First-principles data

[PET-OMat-S (machine-learned potential)] C3Ge2Si3Sn4 (space group Cm, No. 8): bulk modulus = 76 GPa
[rev-vdW-DF2] Br6CsIrKRb (space group F-43m, No. 216): bulk modulus = 19 GPa
[r²SCAN] Au2SeTe2 (space group C2/m, No. 12): bulk modulus = 83 GPa
[PET-MAD-S 1.6 (machine-learned potential)] Br6KPb2Tl (space group R3, No. 146): bulk modulus = 17 GPa